DFT results

When the $\mathrm{C_{Al}}$-$\mathrm{H_{i}}$ associate in sapphire (Al$_2$O$_3$) (charge +1, spin 1/2, about C1 symmetry, nucleus: Al with 6 O at 1.82 to 2.22 Å, 3.23 Å from the atom with the most spin) is calculated with PBEsol on HSE06 geometries (remark: this charge is never the stable one; the isotropic part lacks core polarization), the ²⁷Al isotropic hyperfine coupling constant is 18.1 MHz and the b(²⁷Al) = (A$_∥$ − A$_{iso}$)/2 is 1.43 MHz.
When $\mathrm{As_{N}}$ in w-AlN (charge +2, spin 1, about Cs symmetry, nucleus: Al with 3 N at 1.83 to 1.85 Å and 1 As at 2.37 Å, 2.37 Å from the atom with the most spin, mean of 2 alike) is calculated with HSE06 (remark: the isotropic part lacks core polarization), the ²⁷Al isotropic hyperfine coupling constant is -9.14 MHz and the b(²⁷Al) = (A$_∥$ − A$_{iso}$)/2 is 5.20 MHz.